{"compound": "Pd5Ag4Zn(110) slab", "space_group": "P4/mmm", "system": "4.0 Å thick layer", "method": "r2SCAN+D3(BJ)-ATM", "density of states within about 0.2 eV of the Fermi energy [states/eV per atom]": 0.471}
{"compound": "HfNb2Mo", "space_group": "P4/mmm", "system": "lead dopant on a niobium site, 1/16 substitution", "method": "vdW-DF3-opt2", "density of states within about 0.4 eV of the Fermi energy [states/eV per atom]": 1.104}
{"compound": "CaYIn6", "space_group": "P4/mmm", "system": "strontium dopant on an yttrium site, 1/4 substitution", "method": "r2SCAN+SOC", "remark": "doubtful: it includes the strain energy of another functional's geometry", "energy of substitution [eV]": 0.63}
{"compound": "CrCl2I", "space_group": "Cmcm", "method": "rVV10", "remark": "not the ground state; doubtful", "directionally averaged hole effective mass (harmonic mean) [mₑ]": 2.934}
{"compound": "Ga2Al2P3As", "space_group": "P3m1", "system": "neutral aluminum vacancy defect (next to 4 P), 32-atom supercell", "method": "r2SCAN+D3(BJ)", "remark": "doubtful: the moment doesn't fit the electron count, so bands are partly filled on this k-mesh", "net spin magnetisation per cell [Bohr magnetons]": 1.222, "maximum local spin moment [Bohr magnetons]": 0.396}
{"compound": "ScZrRuIn", "space_group": "P4mm", "system": "niobium dopant on a scandium site, 1/8 substitution", "method": "BEEF-vdW", "remark": "doubtful: it includes the strain energy of another functional's geometry", "energy of substitution [eV]": 1.57}
{"compound": "L1₂-ordered Pt3Ag(311) slab", "system": "4.8 Å thick layer", "method": "r2SCAN", "density of states within about 0.2 eV of the Fermi energy [states/eV per atom]": 0.895}
{"compound": "Ag2ZnSiO4", "space_group": "I-4", "system": "boron dopant on a silicon site, 1/4 substitution", "method": "HSE06", "theoretical widest DOS gap near the Fermi level EF [eV]": 1.817, "theoretical energy of the lowest unoccupied state relative to the highest occupied state [eV]": 0.000}